Computed values

formula & symmetry & system & theory & result \\
\hline
ICl & Cm & neutral I vacancy (next to 1 Cl and 1 I), 32-atom cell & r²SCAN+D3(BJ) & net spin moment of the cell 0.999 μB; largest spin moment on one atom 0.119 μB \\
monoclinic FeCo$_{2}$NiB$_{4}$ & Pm, monoclinic & C on the B site (site 3 of 4), substitution level 1/16 & r²SCAN & density of states within about 0.4 eV of the Fermi level 0.360 states/eV per atom \\